Formula  Case  Functional  Remark  Result
the reaction CH2N* → HCN* + H* on Al-terminated γ-TiAl(110)  -  optB88-vdW//rev-vdW-DF2  the same calculation in rev-vdW-DF2 missed its lab check  activation energy from the adsorbed reactant 0.66 eV
elementary step CH3CH* → CH2CH* + H* on the Ru/Si-terminated (110) surface of RuSi in the CsCl structure type  -  rev-vdW-DF2  this method missed its lab check  activation energy from the adsorbed reactant 0.37 eV
reaction Ru(C2H5)Cp(CO)2* → Ru(cyclo[CCHCHCHCH])(C2H5)(CO)2* + H* on Ru(10-15)  -  RPBE//rev-vdW-DF2  -  activation energy from the adsorbed reactant 0.38 eV; Ea,app (from the gas-phase reactant) -0.31 eV
the reaction HCOOH* → CHOH* + O* on Mo(110) precovered with 8.9 Cl per nm²  1.12 nm² cell  optB88-vdW//rev-vdW-DF2  the same calculation in rev-vdW-DF2 missed its lab check on clean surfaces' barriers; the layer rearranges into a higher form than its reference, and a lower one may exist  activation energy from the adsorbed reactant 0.61 eV; reverse Ea relative to isolated adsorbed products 0.88 eV
CH2OH(a) → CH2(a) + OH(a) on the tungsten (110) surface  -  RPBE//rev-vdW-DF2  -  activation energy from the adsorbed reactant 0.21 eV
the reaction SiClN(CH3)2* → SiN(CH3)2* + Cl* on Mo/Si-terminated tetragonal MoSi2(110)  -  optB88-vdW//rev-vdW-DF2  the same calculation in rev-vdW-DF2 missed its lab check  activation energy from the adsorbed reactant 0.37 eV
the reaction cyclo[C(CH)CHCHCHCH]* → cyclo[C(C)CHCHCHCH]* + H* on Rh(211)  -  RPBE//rev-vdW-DF2  -  activation energy from the adsorbed reactant 0.24 eV
surface reaction Rh(CH2CHCH2)2(CH2CHCH)_ads → Rh(CH2CHCH2)2_ads + CH2CHCH_ads at the Al/Rh-terminated (110) surface of RhAl  -  RPBE//rev-vdW-DF2  -  activation energy from the adsorbed reactant 0.40 eV
WOI* → WO* + I* on the Si-terminated tetragonal WSi2(112) surface  -  RPBE//rev-vdW-DF2  the surface itself rearranges  activation energy from the adsorbed reactant 0.56 eV
decomposition of the CuF adsorbate to Cu and F adatoms on copper (111)  -  RPBE//rev-vdW-DF2  -  activation energy from the adsorbed reactant 0.23 eV; Ea,app (from the gas-phase reactant) -1.55 eV
the reaction Nb(N(CH3)2)2* → Nb(N(CH3)2)* + N(CH3)2* on Si-terminated NbSi2(10-12)  -  r2SCAN+rVV10//rev-vdW-DF2  the same calculation in rev-vdW-DF2 missed its lab check  activation energy from the adsorbed reactant 0.65 eV
dissociation of adsorbed AlClF2 into adsorbed AlClF and F on the Al/Ir-terminated IrAl(110) surface  -  RPBE//rev-vdW-DF2  -  activation energy from the adsorbed reactant 0.71 eV; Ea,app (from the gas-phase reactant) -0.77 eV
the reaction cyclo[CH(SiCl)CHCHCHCH]* → (Cp)* + SiCl* on Si-terminated C54-TiSi2(111)  -  optB88-vdW//rev-vdW-DF2  the same calculation in rev-vdW-DF2 missed its lab check  activation energy from the adsorbed reactant 0.77 eV
the reaction CH3NCH* → CH2NCH* + H* on Hf/N-terminated HfN(100)  -  r2SCAN+rVV10//rev-vdW-DF2  the same calculation in rev-vdW-DF2 missed its lab check; the program warned about an electronic state  activation energy from the adsorbed reactant 1.16 eV
the reaction CH3CH(CH3)NCH2* → CH3CH(CH3)NCH* + H* on Ni/Si-terminated NiSi(111)  -  optB88-vdW//rev-vdW-DF2  the same calculation in rev-vdW-DF2 missed its lab check  activation energy from the adsorbed reactant 0.81 eV; Ea,app (from the gas-phase reactant) -1.70 eV
CH2CHCHC* dissociation to CHCHCHC* + H* at the (111) surface of nickel  -  rev-vdW-DF2  this method missed its lab check  activation energy from the adsorbed reactant 0.65 eV
Mo((CH3)3CNH)(NH2)(ad) → Mo(NH2)(ad) + (CH3)3CNH(ad) (β-Mo2N(001) slab, Mo/N termination)  -  rev-vdW-DF2  this method missed its lab check; the program warned about an electronic state  activation energy from the adsorbed reactant 1.05 eV
dissociation of H from adsorbed AlH2(N(CH3)2), leaving AlH(N(CH3)2)* with H* also adsorbed, on the Al-terminated (110) facet of Al3Ti  -  optB88-vdW//rev-vdW-DF2  the same calculation in rev-vdW-DF2 missed its lab check  activation energy from the adsorbed reactant 0.41 eV; Ea,app (from the gas-phase reactant) -1.81 eV
the reaction MoOCl2* → MoCl2* + O* on Si-terminated Mo5Si3(110)  -  r2SCAN+rVV10//rev-vdW-DF2  the same calculation in rev-vdW-DF2 missed its lab check  activation energy from the adsorbed reactant 0.83 eV
surface reaction (CH3)3CNH2* → CH3C(CH3)CH3* + NH2* on the N termination of ε-phase TaN(10-11)  -  r2SCAN+rVV10//rev-vdW-DF2  the same calculation in rev-vdW-DF2 missed its lab check; further bonds break past the saddle  activation energy from the adsorbed reactant 1.28 eV; Ea,app (from the gas-phase reactant) -0.87 eV
dissociation of adsorbed CH2CHCH into adsorbed CHCHCH and H on the N/Ti-terminated TiN(100) surface  -  rev-vdW-DF2  this method missed its lab check  activation energy from the adsorbed reactant 1.29 eV
the reaction CH3CNCH3* → CH3NCCH2* + H* on Si-terminated IrSi(011) (axes b < a < c)  -  rev-vdW-DF2  this method missed its lab check  activation energy from the adsorbed reactant 1.14 eV
CH3C(CH2)NC(CH3)NC(CH2)CH2_ad → CH2C(CH2)NC(CH3)NC(CH2)CH2_ad + H_ad on δ-Ni2Si (100) (Ni-terminated, axes b < a < c)  -  rev-vdW-DF2  this method missed its lab check  activation energy from the adsorbed reactant 0.72 eV
the reaction BBB* → B2* + B* on Al-terminated RuAl(100)  -  rev-vdW-DF2  this method missed its lab check; the saddle has no imaginary mode on a rigid slab  activation energy from the adsorbed reactant 1.88 eV
the reaction SiHF* → SiF* + H* on Ir(211)  -  RPBE//rev-vdW-DF2  the saddle is mainly another motion than the bond's breaking  activation energy from the adsorbed reactant 0.17 eV
the reaction Al(C2H5)3Br* → Al(C2H5)2Br* + C2H5* on Al/Sc-terminated Al3Sc(111)  -  r2SCAN+rVV10//rev-vdW-DF2  the same calculation in rev-vdW-DF2 missed its lab check; DFT didn't follow the whole path  activation energy from the adsorbed reactant 0.27 eV
reaction Co(Cp)* → Co* + (Cp)* on Al/Co-terminated CoAl(110)  -  rev-vdW-DF2  this method missed its lab check; a much lower path may exist; DFT didn't follow the whole path  activation energy from the adsorbed reactant 1.34 eV
EtCp–SiI3 bond cleavage in adsorbed cyclo[C(CH2CH3)(SiI3)CHCHCHCH] on Si-terminated NiSi2(111) (both fragments adsorbed)  -  rev-vdW-DF2  this method missed its lab check  activation energy from the adsorbed reactant 0.81 eV; Ea,app (from the gas-phase reactant) -0.27 eV
the reaction Cu(dmap)2* → Cu(CH3N(CH3)CH2C(CH3)O)(dmap)* + H* on Al-terminated θ-CuAl2(001)  dmap: 1-dimethylamino-2-propoxide  RPBE//rev-vdW-DF2  the barrier may be too low, as DFT didn't follow the whole path  activation energy from the adsorbed reactant 1.38 eV; Ea,app (from the gas-phase reactant) -1.30 eV
CH3NH* dissociation to CH3N* + H* at the (0001) surface of cobalt  -  RPBE//rev-vdW-DF2  -  activation energy from the adsorbed reactant 0.63 eV
the reaction cyclo[CH(SiI3)CHCHCHCH]* → (Cp)* + SiI3* on Si-terminated TiSi(210) (axes b < c < a)  -  RPBE//rev-vdW-DF2  close to its periodic image, so may depend on the cell's size  activation energy from the adsorbed reactant 1.00 eV; Ea,app (from the gas-phase reactant) 0.67 eV